DFT results

alpha-Pt2Si(100) surface, 6.0-Å-thick slab; DFT (PBE); surface energy 1.47 J m⁻²
Fe4LiMgO8 (space group F-43m); DFT (PBEsol) (remark: not the ground state; doubtful: the run may have ended in a false, metastable or unconverged electronic or spin state); D_calc 4.473 g/cm^3; ⟨dNN⟩ 1.965 angstrom; cell parameter a 8.282 angstrom; Li–neighbour distance averaged over the 4 closest atoms 1.965 angstrom; Mg–neighbour distance averaged over the 4 closest atoms 1.970 angstrom
S2Se3TeZn6 (space group Pm); r2SCAN meta-GGA; formation energy from the elements -0.81 eV/atom
Ni2Pt3Ru (space group C2/m); DFT (PBE) (remark: doubtful: it includes the strain energy of another functional's geometry); formation energy from the elements 0.03 eV/atom